Calculations on CH3C(CH3)N* → CH3C(CH2)N* + H* on Mo(111) with rev-vdW-DF2 (remark: this method missed its lab check) yield an activation energy (E_a) relative to the adsorbed reactant state of 0.44 eV. With rev-vdW-DF2, we obtain for the Ru(0001) surface reaction CF3COCHCOCF3(ad) → CF3C(O)CC(CF3)O(ad) + H(ad) (hfac: hexafluoroacetylacetonate) (remark: this method missed its lab check) an activation energy (E_a) relative to the adsorbed reactant state of 0.89 eV. With r2SCAN+rVV10//rev-vdW-DF2, we obtain for the reaction Rh(acac)* → Rh* + acac* on Rh(211) (acac: acetylacetonate) (remark: the same calculation in rev-vdW-DF2 missed its lab check; the slab's lower magnetic state isn't used) an activation energy (E_a) relative to the adsorbed reactant state of 0.55 eV. Calculations on CH3NC(CH3)NCH2* → CH3NC(CH3)NCH* + H* on Ir(111) with RPBE//rev-vdW-DF2 yield an activation energy (E_a) relative to the adsorbed reactant state of 0.80 eV and an apparent activation energy relative to the gas-phase reactant of -0.82 eV.